Q: What does GGA-PBEsol give for a neutral platinum monovacancy (V_Pt) in tetragonal AgPt2Sc (space group I4/mmm) (relative to the pure elements, supercell of 32 atoms)?
A: The formation energy is 2.24 eV.